Simulation summary

## La3Zn2Ga (Cmmm), (100) surface, 5.2 Å film
PBEsol results
work function Φ: 2.82 eV

## O6 Sc3 Zr1 (P2_1/m), N_O (site 2 of 6), 1 in 24
HSE06 results
density of states N(E) averaged over approximately E_F ± 0.4 eV: 0.056 states/eV per atom

## Mo2 Se7 Te1 Ti2 (Pm)
LDA results
density of states N(E) averaged over approximately E_F ± 0.4 eV: 0.613 states/eV per atom

## Co2 Nb1 Ru4 Ta1 (Pmm2), V_Ru (q = 0) (site 3 of 4), 32-atom cell
r2SCAN results
average displacement of first-nearest-neighbor atoms away from the defect site: -0.024 angstrom
maximum displacement of a host atom from its unrelaxed position: 0.087 angstrom

## Mg2NiAu4 (I4/mmm), neutral Ni vacancy, 28-atom cell
PBEsol results
density of states N(E) averaged over approximately E_F ± 0.4 eV: 0.362 states/eV per atom

## Sn2 V1(0001) surface (P6_422), 9.7 Å film
r2SCAN results
density of states N(E) averaged over approximately E_F ± 0.2 eV: 0.484 states/eV per atom
degree of spin polarisation around E_F: -46.56 %
largest local spin magnetic moment μ_spin: 2.707 μB

## Ag1 Au1 Co1 Sn2(11-20) surface (P3m1), 6.5 Å film
r2SCAN results
average nearest-neighbor distance ⟨d_NN⟩: 2.684 angstrom
slab thickness between the outermost nuclei: 5.315 angstrom
shortest interatomic distance d_min: 2.585 angstrom

## Al1 Rh1 Ru1 Si1 (F-43m), Ru_Al (q = 0), 32-atom cell, from the pure elements
AM05 results
remark: doubtful: it includes the strain energy of another functional's geometry
formation energy: 3.44 eV

## BaLaO (P4/nmm), Se substituting for O, 1 in 8
HSE03 results
remark: doubtful: a reported test of magnetic order or of stability may not show what is said of it
density of states N(E) averaged over approximately E_F ± 0.4 eV: 0.904 states/eV per atom

## Fe6 Ga1(0001) surface (R-3m), 11.4 Å film
r2SCAN results
net magnetic moment μ: 2.30 μ_B/atom

## tetragonal Pt3Al (P4/mbm), Ca_Pt (site 3 of 3), 1 in 24
HISS results
remark: doubtful: a label or description may not fit the structure that was computed
density of states N(E) averaged over approximately E_F ± 0.4 eV: 0.340 states/eV per atom

## Cu1 Nb3 Ru4 (I4/mmm), Cu_Nb (q = 0) (14-fold site), 32-atom cell
r2SCAN results
average displacement of first-nearest-neighbor atoms away from the defect site: -0.008 angstrom
maximum displacement of a host atom from its unrelaxed position: 0.135 angstrom

## Al1 Fe1 Mn1 Ti1(110) surface (F-43m), 6.2 Å film
PBEsol results
remark: doubtful
density of states N(E) averaged over approximately E_F ± 0.2 eV: 1.057 states/eV per atom
degree of spin polarisation around E_F: -30.39 %
largest local spin magnetic moment μ_spin: 2.797 μB

## As1 Au1 Te4 (C2/m), Au_i (q = 0), 36-atom cell, from the pure elements
r2SCAN results
formation energy: 1.29 eV

## Hf3TiN4 (P4/mmm), C substituting for N (next to 2 Hf and 4 Ti), 1 in 16
PBEsol+U results
density of states N(E) averaged over approximately E_F ± 0.4 eV: 0.332 states/eV per atom

## Cd1 Cl5 Cs3 (I4/mcm), V_Cs (q = 0) (8-fold site), 36-atom cell, from the pure elements
PET-OMat-S (machine-learned potential) results
formation energy: 4.01 eV

## La4N2SSe2 (C2/m)
GAM results
remark: doubtful
effective mass of electrons: 1.05 m_e

## Ca2 Ga6 Y1(10-10) surface (P6/mmm), 12.7 Å film
HSE12s results
remark: doubtful: it includes the strain energy of another functional's geometry
surface formation energy: 0.95 J m-2

## Ag2HgSe2 (C2/m), neutral F interstitial, 35-atom cell
r2SCAN results
maximum displacement of a host atom from its unrelaxed position: 0.278 angstrom

## Ge1 Rh1 Y1(110) surface (Pnma), 3.6 Å film
PBEsol results
density of states N(E) averaged over approximately E_F ± 0.2 eV: 0.879 states/eV per atom

## Ba1 Ca1 Cd1 Sb2 (Cmc2_1), V_Ba (q = 0), 30-atom cell, from the pure elements
PBEsol results
formation energy: 3.92 eV

## Al4 Pt2 Rh1 Ru1(110) surface (P4mm), 10.9 Å film
r2SCAN results
surface formation energy: 1.61 J m-2

## In5Ga3N8 (Pm), C substituting for N (site 7 of 8), 1 in 16
MS0 results
calculated ε(lowest unoccupied) − ε(highest occupied): 0.000 eV

## Bi1 Pd4 Pt4(100) surface (I4/mmm), 4.2 Å film
HISS results
remark: doubtful: it includes the strain energy of another functional's geometry
surface formation energy: 1.68 J m-2